Crystal & Symmetry & Functional & Theoretical minimum direct energy gap [eV] & Direction-averaged hole mass m_h (harmonic mean) [m_e] \\
\hline
gallium aluminum indium antimonide (GaAlIn2Sb4) & Cm, monoclinic & HISS+SOC & 0.821 & 0.107 \\